DFT-r2SCAN gives a pair made of zirconium incorporated on the silicon sublattice and sulfur incorporated on the oxygen sublattice in alpha-quartz SiO2 [No. 154] (ground-state structure at each charge state q) (remark: depends on the cell's size; not checked against measurements) a pressure coefficient of the energy separation from the VBM up to the (+2/+1) level of 41 meV/GPa and a pressure derivative of the (+2/+1) level depth below the conduction-band minimum of 52 meV/GPa.
HSEsol gives F on O's site next to a vacancy of La in rhombohedral LaAlO3 [R-3c] (in its lowest form at each charge) (remark: rough, as the host's stress is far from linear; not checked against measurements) a pressure coefficient of the energy separation from the VBM up to the (-1/-2) level of 0 meV/GPa and a pressure derivative of the (-1/-2) level depth below the conduction-band minimum of -11 meV/GPa.
DFT-HSE06 predicts that a pair made of an indium-site vacancy and magnesium incorporated on the indium sublattice in bixbyite In2O3 (ground-state structure at each charge state q) (remark: the pair may not be bound; an unsure charge correction; its two charges lie on unlike sites or axes; not checked against measurements) has a pressure coefficient of the energy separation from the VBM up to the (-1/-3) level of 21 meV/GPa and a pressure derivative of the (-1/-3) level depth below the conduction-band minimum of 16 meV/GPa.